First-principles data

orthorhombic Hf<sub>4</sub>N<sub>6</sub>Zr (001) [Cmcm] | r2SCAN meta-GGA | surface energy: 1.61 J m⁻²
Zr2NiCu [P21/m], (20-1) surface, no spin | r2SCAN meta-GGA | surface energy: 1.87 J m⁻²
Sr2Cu2In [Immm], (013) surface | r2SCAN meta-GGA | surface energy: 0.74 J m⁻²
orthorhombic Cd<sub>3</sub>SeTe<sub>2</sub> (132) [Imm2] | r2SCAN+rVV10 | surface energy: 0.40 J m⁻²